Q: What does PBEsol on HSE06 geometries give for the B–Si complex (B_N–Si_B) in h-BN (at the experimental lattice constants, 0 charge state, spin-1/2, near-Cs symmetry)?
A: The total spin-up minus spin-down population of the B atoms is 0.64 electrons, the total spin-up minus spin-down population of the N atoms is 0.25 electrons and the total spin-up minus spin-down population of the Si atoms is 0.11 electrons.

Task: estimate the r2SCAN+rVV10//rev-vdW-DF2 result for the reaction RuF5* + H* → RuF4* + HF* on Al/Ru-terminated RuAl(110) (remark: this method puts whole depositions too far uphill; the energy of spin polarization is rev-vdW-DF2's; the slab's lower magnetic state isn't used).
Answer: reaction energy at infinite separation of the adsorbed species 0.42 eV

Q: What does optB88-vdW//rev-vdW-DF2 give for adsorbed CH3N(CH3)CHC(CH2)O on Ni–Si-terminated NiSi(010) (lattice constants ordered b < a < c) (remark: the same calculation in rev-vdW-DF2 missed its lab check)?
A: The formation energy (gas-phase reference states: CH4, H2O, NH3, H2) is 3.26 eV.

Task: estimate the r2SCAN+rVV10 result for Al_W with an adjacent S vacancy in freestanding single-layer 2H-WS2 (remark: such values missed their lab check).
Answer: ε(0/+1) − Ev 0.04 eV, donor ionization energy (0/+1) 1.94 eV, position of the +1/0 defect transition level relative to E_vac -5.92 eV, acceptor ionization energy (-1/0) 1.05 eV, Ec − ε(-1/0) 0.93 eV and position of the 0/-1 defect transition level relative to E_vac -4.91 eV

Task: estimate the r2SCAN on HSE06 geometries result for the B–Si complex (B_C–Si_C) in 4H-SiC (4H polytype, charge 0, spin 1/2, on the quasi-cubic site of C and the quasi-cubic site of C, about C1 symmetry, nucleus: Si with 4 C at 1.88 to 1.89 Å, 4.78 Å from the atom with the most spin) (remark: the isotropic part lacks core polarization).
Answer: isotropic ²⁹Si hyperfine parameter A_iso -10.8 MHz and anisotropic part b of the silicon-29 hyperfine interaction (where A∥ = a + 2b) -1.96 MHz

Q: What does DD-PBE0 on HSE06 geometries give for the Be–In complex (Be_Ga–In_Ga) in α-GaN (charge 0, spin 1/2, about C1 symmetry, nucleus: Ga with 4 N at 1.91 to 1.94 Å, 1.94 Å from the atom with the most spin)?
A: The e²qQ/h for ⁶⁹Ga is 12.6 MHz and the net unpaired spin inside the atomic Voronoi polyhedron is -0.004 electrons.

Task: estimate the DD-PBE0 on HSE06 geometries result for the Zr–H complex (Zr_Al–H_i) in α-Al2O3 (charge +1, spin 1/2, about C1 symmetry, nucleus: Al with 6 O at 1.83 to 2.04 Å, 3.36 Å from the atom with the most spin) (remark: this charge is never the stable one; the isotropic part lacks core polarization).
Answer: ²⁷Al isotropic hyperfine coupling constant 7.79 MHz and ²⁷Al dipolar hyperfine coupling b (A∥ = a_iso + 2b) 1.40 MHz

Q: What does PBE0-D3(BJ)/SMD//B3LYP-D4 give for the aqueous cleavage of the Si-O bond of SiF3-OSi(OH)3 (a cluster model of SiO2) by HF2⁻ (no further explicit waters, etchant at 1 mol/L, associative path) (remark: this method missed its lab check; the change with temperature is unreliable; with so few waters the barrier may be far off)?
A: The log10 of the Eyring rate constant per bond (s⁻¹) at 80 °C and 1 M etchant is 3.8.

Task: estimate the r2SCAN+rVV10//rev-vdW-DF2 result for SiHI2 adsorbate on delta-Ni2Si(100) indexed with b < a < c, Ni termination, precovered with Cl at 5.7 nm⁻² (1.05 nm² of surface per periodic cell) (remark: the same calculation in rev-vdW-DF2 missed its lab check on clean surfaces).
Answer: formation energy E_f with respect to gaseous HI, SiH4 and H2 -3.46 eV

Q: What does PBEsol on r2SCAN+rVV10 geometries give for a free-standing (001) film of 6 cation layers cut from tetragonal (P42/nmc) Hf0.5Zr0.5O2 (indexed on a 3.6 × 3.6 × 5.2 Å cell, Hf and Zr in alternate planes, with 4 H2O taken up on each face per 26 Å² cell) (remark: not checked against measurements; it may have no barrier to the lower form; only metastable)?
A: The formation energy relative to monoclinic P21/c bulk and gas-phase H2O at 0 K is -157.1 meV per cation.

Task: estimate the DD-r2SCAN result for the Y–vacancy complex (Y_Hf–v_O) in monoclinic HfO2 (on O bonded to 3 Hf at 2.08 Å on average, magnetization 1 μB per cell at charge 0 and 0 μB per cell at charge -1).
Answer: configuration-coordinate difference ΔQ between the q = 0 and q = -1 equilibrium geometries 2.68 amu^½ Å and ΔR_max between charge states 0 and -1 0.13 Å

Task: estimate the HISS result for In on Si's site with added H near the interface of pseudomorphic Si0.75Ge0.25 on Si(001) (3.4 Å into the Si from interface 1) (remark: one site in one model; a metastable level in HSE06; the passivant doesn't stay bonded at the defect; the same calculation in HSE06 missed its lab check).
Answer: thermodynamic charge transition level ε(-1/-2) referenced to the Si0.75Ge0.25 valence band maximum 0.75 eV